Within RPBE, H2Se adsorbate on a clean TiSi2(001) substrate (C54 phase) (coverage 0.64 × 10¹⁴ cm⁻², molecular state) (remark: the thin slab distorts; the surface is metastable, as it has a lower form; at best metastable, as a reacted form is lower in r2SCAN+rVV10) is found to have a shortest adsorbate–surface Se–Ti distance of 2.80 Å.